rVV10 predicts that P substituting for Se (site 9 of 10) in TaTi2Sn2Se10 in P3m1 (1 in 30) has a ΔE_sub of 1.33 eV.
MACE-MPA-0 (machine-learned potential) gives Ta substituting for Ge in Sc5Ge3 in P63/mcm (1 in 12) a ΔE_sub of 3.81 eV.
GGA-PBEsol predicts that Cu substituting for Ni (next to 1 Co and 11 Ni) in CoNi8 in I4/mmm (1 in 24) has a ΔE_sub of 0.26 eV.
GGA-PBEsol predicts that the C(N) defect in AgH3NBr in P21/m, monoclinic (1 of 12 replaced) has a ΔE_sub of 2.96 eV.
r2SCAN+rVV10 gives the Au(Ni) defect in gamma′-AlNi3 in Pm-3m, cubic (1 of 24 replaced) a ΔE_sub of 0.54 eV.
r²SCAN gives the Sc(Bi) defect in eulytite (Bi4Si3O12) (1 of 8 replaced) a ΔE_sub of -5.42 eV.
rev-vdW-DF2 gives the Ta(Ti) defect in Ti2SiAs3 in P-4m2, tetragonal (1 of 8 replaced) (remark: doubtful: it includes the strain energy of another functional's geometry) a ΔE_sub of 0.64 eV.
r²SCAN gives S substituting for P (site 3 of 3) in B5P3AsSb in R3m (1 in 12) a ΔE_sub of 1.74 eV.
GGA-PBEsol predicts that the Ga(Sn) defect in ordered Sr0.5Ca0.5Pd2Sn in P-6m2, hexagonal (1 of 8 replaced) has a ΔE_sub of 0.19 eV.
MS2 gives Ga substituting for In (next to 3 As and 1 P) in CuPt-ordered In2PAs in R3m (1 in 14) (remark: doubtful: it includes the strain energy of another functional's geometry) a ΔE_sub of -0.28 eV.
GGA-PBEsol gives the Y(Hf) defect in HfCo2Si2 in I4/mmm, tetragonal (1 of 5 replaced) a ΔE_sub of -0.20 eV.
PET-MAD-S 1.6 (machine-learned potential) predicts that the Ga(Hg) defect in ordered Cd0.75Hg0.25S0.5Se0.5 in R3m, rhombohedral (1 of 4 replaced) has a ΔE_sub of -0.92 eV.
BEEF-vdW gives the Sn(Bi) defect (site 2 of 2) in Bi2SbSe3 in P-3m1, trigonal (1 of 12 replaced) a ΔE_sub of 0.01 eV.
LDA predicts that In substituting for Si in SiS2 in P21/c (1 in 12) (remark: doubtful: it includes the strain energy of another functional's geometry) has a ΔE_sub of 2.01 eV.
r2SCAN+rVV10 gives the Fe(Al) defect (site 2 of 2) in ordered CoGa0.25Al0.75 in Pmmm, orthorhombic (1 of 12 replaced) (remark: doubtful) a ΔE_sub of 0.67 eV.
GGA-PBEsol predicts that the Ga(Be) defect in ZnBe3Te4 in P-43m, cubic (1 of 12 replaced) has a ΔE_sub of 1.25 eV.
GGA-PBEsol predicts that the Pt(Ni) defect in Ni2Ti4O in Fd-3m, cubic (1 of 8 replaced) has a ΔE_sub of -1.07 eV.
vdW-DF-C09 predicts that Pt substituting for Ir in Ir2Rh7 in P-31m (1 in 6) (remark: doubtful: it includes the strain energy of another functional's geometry) has a ΔE_sub of 0.10 eV.
WC gives the Ni(Cu) defect in chalcopyrite AlCuTe2 (1 of 8 replaced) (remark: doubtful: it includes the strain energy of another functional's geometry) a ΔE_sub of 0.75 eV.
r²SCAN gives the Ag(Mg) defect (14-fold site) in Zn3Mg4 in P6/mmm, hexagonal (1 of 24 replaced) a ΔE_sub of -0.14 eV.
SevenNet-0 (machine-learned potential) predicts that the Ga(Hg) defect in HgTlAsS3 in Cmce, orthorhombic (1 of 4 replaced) has a ΔE_sub of -1.26 eV.
rev-vdW-DF2 gives the Sb(Te) defect (next to 1 Nb and 2 W) in MoW2NbTe8 in Pmm2, orthorhombic (1 of 16 replaced) a ΔE_sub of 0.97 eV.
r²SCAN predicts that the Zn(Al) defect in Al2MnSi in P63/mmc, hexagonal (1 of 16 replaced) has a ΔE_sub of 0.57 eV.
GGA-PBEsol predicts that the Sb(Ge) defect in TaZr5Ge4 in P4/m, tetragonal (1 of 12 replaced) has a ΔE_sub of 0.72 eV.
r²SCAN predicts that the Ru(Cd) defect in rock-salt CdS (1 of 27 replaced) (remark: doubtful) has a ΔE_sub of 1.72 eV.
LDA predicts that Si substituting for Ga in Sc5Ga2Te in Fmmm (1 in 8) (remark: doubtful: it includes the strain energy of another functional's geometry) has a ΔE_sub of -0.61 eV.
r2SCAN+rVV10 predicts that the I(Te) defect (2-fold site) in Al5Sb3Te3 in Pm, monoclinic (1 of 9 replaced) has a ΔE_sub of 0.49 eV.
BEEF-vdW gives the Ga(Si) defect in wadsleyite-type Zn2SiO4 (1 of 4 replaced) (remark: doubtful: it includes the strain energy of another functional's geometry) a ΔE_sub of 4.10 eV.
HSE predicts that Au substituting for Bi in Pd3Bi3Sb in R-3 (1 in 12) (remark: doubtful: it includes the strain energy of another functional's geometry) has a ΔE_sub of 0.38 eV.
HSE gives S substituting for N in Y4CNSe2 in P2/m (1 in 4) a ΔE_sub of -0.93 eV.
MACE-MPA-0 (machine-learned potential) gives the Sn(Al) defect in Al2Ir3Mn in P4/mmm, tetragonal (1 of 8 replaced) a ΔE_sub of 2.47 eV.
MACE-MPA-0 (machine-learned potential) predicts that the Bi(Zr) defect in PbZr2Ba3O9 in P-3m1, trigonal (1 of 6 replaced) has a ΔE_sub of 7.26 eV.